Simulation summary

HISS run on corundum (Al2O3), Ni(Al), net spin 0 μB at charge +1 and 1 μB at charge 0 finished: mass-weighted displacement ΔQ between the charge states (+1/0) = 1.27 amu^½ Å, largest displacement of an atom between the charge states (+1/0) = 0.15 Å
hybrid DFT (HSE06) run on 4H-SiC, As(Si)–B(C) complex, on the quasi-cubic site of C and the quasi-cubic site of Si, net spin 1 μB at charge +1 and 0 μB at charge 0 finished: mass-weighted displacement ΔQ between the charge states (+1/0) = 0.75 amu^½ Å, largest displacement of an atom between the charge states (+1/0) = 0.06 Å
DD-r2SCAN run on o-HfO2 [Pca21, #29], W(Hf), net spin 1 μB at charge +1 and 2 μB at charge 0 finished: mass-weighted displacement ΔQ between the charge states (+1/0) = 1.68 amu^½ Å, largest displacement of an atom between the charge states (+1/0) = 0.11 Å